{"formula": "single Co adatom on Ru(0001), with a quarter layer of O in hcp hollows (2×2)", "case": "without surface reaction", "xc": "r²SCAN+rVV10", "remark": "this method missed its lab check; the slab's magnetism may be an artefact", "E_bind vs. free atom (> 0 if bound) [eV]": 3.43}
{"formula": "single Ru adatom on Si(111), with one CH3 on each top Si atom", "case": "without surface reaction", "xc": "HSE06+D3(BJ)//r²SCAN+rVV10", "remark": "the same calculation in r2SCAN+rVV10 missed its lab check; may include a change of the surface itself; an atom lies within the surface", "E_bind vs. free atom (> 0 if bound) [eV]": 4.50}
{"formula": "isolated Cu adatom on the bare GaAs(110) surface", "case": "without surface reaction", "xc": "GGA-PBEsol", "remark": "the same calculation in r2SCAN+rVV10 missed its lab check", "E_bind vs. free atom (> 0 if bound) [eV]": 2.50}
{"formula": "single W adatom on fluorinated α-Al2O3(0001), with 15.3 bridging F per nm²", "case": "without surface reaction", "xc": "HSE06+D3(BJ)//r²SCAN+rVV10", "remark": "the same calculation in r2SCAN+rVV10 missed its lab check", "E_bind vs. free atom (> 0 if bound) [eV]": 0.33}
{"formula": "single Ti adatom on a WS2 monolayer", "case": "without surface reaction", "xc": "GGA-PBEsol", "remark": "the same calculation in r2SCAN+rVV10 missed its lab check", "E_bind vs. free atom (> 0 if bound) [eV]": 2.51}
{"formula": "a single Mo adatom on bare GaN(10-10)", "case": "unreacted with the surface", "xc": "GGA-PBEsol", "remark": "the same calculation in r2SCAN+rVV10 missed its lab check", "E_bind vs. free atom (> 0 if bound) [eV]": 3.34}
{"formula": "single Ni adatom on a WSe2 monolayer", "case": "without surface reaction", "xc": "HSE06+D3(BJ)//r²SCAN+rVV10", "remark": "the same calculation in r2SCAN+rVV10 missed its lab check", "E_bind vs. free atom (> 0 if bound) [eV]": 1.92}
{"formula": "lone molybdenum adatom on otherwise adsorbate-free β-Si3N4(0001)", "case": "without surface reaction", "xc": "HSE06+D3(BJ)//r²SCAN+rVV10", "remark": "the same calculation in r2SCAN+rVV10 missed its lab check; the surface is metastable, as it has a lower form", "E_bind vs. free atom (> 0 if bound) [eV]": 5.25}
{"formula": "a single Ru adatom on bare TaC(100)", "case": "unreacted with the surface", "xc": "GGA-PBEsol", "remark": "the same calculation in r2SCAN+rVV10 missed its lab check", "E_bind vs. free atom (> 0 if bound) [eV]": 5.66}
{"formula": "Bi (isolated adatom) on TaN (cubic phase, bare (100) surface, distorted)", "case": "without surface reaction", "xc": "GGA-PBEsol", "remark": "the same calculation in r2SCAN+rVV10 missed its lab check; a soft, vacancy-free slab, unlike the real crystal", "E_bind vs. free atom (> 0 if bound) [eV]": 2.97}
{"formula": "isolated W adatom on clean m-HfO2(-111)", "case": "without surface reaction", "xc": "r²SCAN+rVV10", "remark": "this method missed its lab check; rests on an intact structure that is metastable against reacting with the surface", "E_bind vs. free atom (> 0 if bound) [eV]": 2.27}
{"formula": "a single Rh adatom on monolayer MoSe2", "case": "unreacted with the surface", "xc": "r²SCAN+rVV10", "remark": "this method missed its lab check", "E_bind vs. free atom (> 0 if bound) [eV]": 2.69}
{"formula": "single Cu adatom on α-cristobalite SiO2(101) with 4.9 F per nm²", "case": "without surface reaction", "xc": "rev-vdW-DF2", "remark": "the same calculation in r2SCAN+rVV10 missed its lab check", "E_bind vs. free atom (> 0 if bound) [eV]": 0.14}
{"formula": "a single Co adatom on 4H-SiC(0001), with one H on each top Si atom", "case": "including any reaction with the surface", "xc": "r²SCAN+rVV10", "remark": "this method missed its lab check; it reacts with the surface, and a lower structure may well be missing", "E_bind vs. free atom (> 0 if bound) [eV]": 2.37}
{"formula": "isolated Ru adatom on the bare IrO2(110) surface", "case": "without surface reaction", "xc": "GGA-PBEsol", "remark": "the same calculation in r2SCAN+rVV10 missed its lab check; may include a change of the surface itself; the thin slab distorts", "E_bind vs. free atom (> 0 if bound) [eV]": 4.79}
{"formula": "isolated Au adatom on the bare AlN(10-10) surface", "case": "without surface reaction", "xc": "r²SCAN+rVV10", "remark": "this method missed its lab check", "E_bind vs. free atom (> 0 if bound) [eV]": 2.43}
{"formula": "isolated Rh atom adsorbed on the basal plane of single-layer 1T-SnS2", "case": "without surface reaction", "xc": "rev-vdW-DF2", "remark": "the same calculation in r2SCAN+rVV10 missed its lab check", "E_bind vs. free atom (> 0 if bound) [eV]": 5.16}
{"formula": "single Pd adatom on the adsorbate-free W-terminated WC(0001) face", "case": "without surface reaction", "xc": "r²SCAN+rVV10", "remark": "this method missed its lab check", "E_bind vs. free atom (> 0 if bound) [eV]": 4.87}
{"formula": "single Ag adatom on a free monolayer of MoS2, with one top S in 16 missing", "case": "without surface reaction", "xc": "HSE06+D3(BJ)//r²SCAN+rVV10", "remark": "the same calculation in r2SCAN+rVV10 missed its lab check", "E_bind vs. free atom (> 0 if bound) [eV]": 2.90}
{"formula": "single bismuth atom on the (110) face of tantalum", "case": "without surface reaction", "xc": "r²SCAN+rVV10", "remark": "this method missed its lab check", "E_bind vs. free atom (> 0 if bound) [eV]": 4.24}
{"formula": "single Ti adatom on bare wurtzite ZnO(10-10)", "case": "any adsorbate–surface reaction included", "xc": "rev-vdW-DF2", "remark": "the same calculation in r2SCAN+rVV10 missed its lab check; it reacts with the surface, and a lower structure may well be missing", "E_bind vs. free atom (> 0 if bound) [eV]": 7.70}
{"formula": "isolated Co adatom on the bare InP(110) surface", "case": "any adsorbate–surface reaction included", "xc": "HSE06+D3(BJ)//r²SCAN+rVV10", "remark": "the same calculation in r2SCAN+rVV10 missed its lab check; an atom lies within the surface; it reacts with the surface, and a lower structure may well be missing", "E_bind vs. free atom (> 0 if bound) [eV]": 2.10}
{"formula": "isolated Ni adatom on the bare TiN(100) surface", "case": "without surface reaction", "xc": "r²SCAN+rVV10", "remark": "this method missed its lab check", "E_bind vs. free atom (> 0 if bound) [eV]": 2.66}
{"formula": "isolated Ir adatom on the bare MgO(100) surface", "case": "without surface reaction", "xc": "GGA-PBEsol", "remark": "the same calculation in r2SCAN+rVV10 missed its lab check", "E_bind vs. free atom (> 0 if bound) [eV]": 2.41}